DFT results

| compound | space group | case | functional | remark | result |
|---|---|---|---|---|---|
| monoclinic ScGa3O6 | No. 8 | (001) plane strained biaxially by +3% | GGA-PBEsol | - | E(ε) − E(0) 18.51 meV/atom; half-trace of the in-plane stress tensor (compression negative) 8.948 GPa |
| La2YAl3O9 | Cmmm | - | GGA-PBE | - | formation enthalpy -3.2 eV per atom |
| HfPtSSe3 | - | sheet, +3% biaxial strain in its plane | MACE-MPA-0+D3(BJ) (machine-learned potential) | - | E(ε) − E(0) 17.12 meV/atom; mean normal membrane stress (tension positive) 2.288 N/m |
| In4PN3 | P-43m | - | GGA-PBE | doubtful | Vickers hardness (empirical model) 5.849 GPa; longitudinal acoustic velocity (polycrystalline average) 4.995 km/s; isotropic aggregate V_S 2.539 km/s; elastic-constant Debye temperature T_D 321.0 K |